Simulation summary

At the r²SCAN level, the (110) Fr2ScInCl6 surface (Fm-3m) (t_film = 7.7 Å) shows a surface energy of 0.12 J m⁻². At the r²SCAN+rVV10 level, CsTiTeSe (Cc) (remark: doubtful) shows a hole effective mass m_h* harmonically averaged over directions of 3.900 m0. According to PBEsol, the (11-20) UHg2 surface (P6/mmm) (t_film = 12.7 Å) has a surface energy of 1.07 J m⁻². At the PBEsol+DMFT level, the (010) CoRhAs2 surface (P2_1/m) (t_film = 3.5 Å) shows a highest long-lived on-site d-electron moment in the paramagnetic (PM) phase of 0.280 μB, a largest unscreened (instantaneous) d-shell local moment of 1.453 μB and a quasiparticle mass enhancement of 1.344.